| crystal | space group | case | functional | remark | result |
|---|---|---|---|---|---|
| Ga6Se5S | P3m1, trigonal | +0.8% uniaxial strain along [1-100] | rVV10 | without LO-TO splitting | highest optical phonon frequency at Γ 302 cm^-1 |
| ZrSSe | P21/m, monoclinic | +1.5% biaxial strain in the (100) plane | LDA | - | lowest optical phonon frequency at Γ (imaginary shown as negative) 67.16 cm^-1 |
| CuRhHf4 | P4/mmm, tetragonal | - | PET-MAD-S 1.6 (machine-learned potential) | without LO-TO splitting | highest optical phonon frequency at Γ 161 cm^-1 |
| L10 AuCu | P4/mmm | +2% uniaxial strain along [110] | HSEsol | doubtful: it relaxed to a cell whose proportions differ from the given one's by over 8%; without LO-TO splitting | highest optical phonon frequency at Γ 199 cm^-1 |
| Lu2PdAg | P4/mmm | - | PBEsol+DMFT | - | largest local d moment surviving at long times in the paramagnet 0.019 μB; max. d-shell μ_inst 0.763 μB; quasiparticle mass enhancement factor m*/mb 1.004 |
| LiNa3Cs2F6 | C2, monoclinic | - | PET-MAD-S 1.6 (machine-learned potential) | - | mean atomic volume 16.2 Å^3/atom |
| ZnSb2Te | R3m | - | HSE06+D3(BJ) | - | calculated lowest direct bandgap 0.635 eV; hole effective mass (harmonic mean over directions) 0.252 m0 |
| Ta2P3 | P-6m2 | - | r²SCAN | - | N(E) within ~0.2 eV of EF 0.612 states/eV per atom |